Calculated properties

clean TiN(100) surface, reaction Ru(acac)2(CO)2 → C12H13O6Ru* + H* (by C-H scission, with the H going to the surface's N; Ru(acac)2(CO)2 = bis(acetylacetonato)dicarbonylruthenium), 1.78 nm² of surface per supercell | optB88-vdW//r2SCAN+rVV10 (remark: r2SCAN+rVV10 missed its lab check on barriers) | saddle-point energy relative to the isolated reactants -1.89 eV
amorphous HfO2 with 6.7 OH per nm², reaction [C6H5N]H* + LaCp3 → [C6H5N]La(C5H5)2* + CpH (LaCp3 = tris(cyclopentadienyl)lanthanum) at a full inhibitor layer of aniline (bound by aniline + OH* → C6H6N* + H2O; 4.2 per nm²), less one molecule per cell,, 1.19 nm² cell, gas at 10 Pa | transition-state theory on HSE06-D3(BJ)//r2SCAN+rVV10 (remark: not checked against measurements; one patch of a glass that a learned potential made; with estimated vibrations) | log₁₀ of the net reaction rate per surface site (s⁻¹) at 150 °C, side reactions ignored -13.8 | log₁₀ of the net reaction rate per surface site (s⁻¹) at 250 °C, side reactions ignored -11.7 | log₁₀ of the net reaction rate per surface site (s⁻¹) at 350 °C, side reactions ignored -10.3
O-precovered W(110) (θ = 0.5 ML, threefold hollows, 2×1 structure), reaction MoO2Cl2 → MoO2Cl* + Cl*, 1.13 nm² of surface per supercell | rev-vdW-DF2//r2SCAN+rVV10 (remark: r2SCAN+rVV10 missed its lab check on barriers; a lower path may exist; a structure isn't fully relaxed; other bonds change too) | saddle-point energy relative to the isolated reactants -1.75 eV
methylated amorphous SiO2 (a model of SiOCH), with 2.8 Si-CH3 and 1.4 OH per nm², carrying the product of O-H* + Mo(MeCp)(CO)2(NO) → O-Mo(CO)2(NO)* + MeCpH, reaction Mo(CO)2(NO)* + H2 → Mo(CO)(NO)(H2)* + CO, 1.45 nm² of surface per supercell | rev-vdW-DF2//r2SCAN+rVV10 (remark: not checked against measurements; a lower path may exist; one patch of a glass that a learned potential made; the slab may have a lower form) | energy barrier with respect to the adsorbed state 1.91 eV | saddle-point energy relative to the isolated reactants 1.89 eV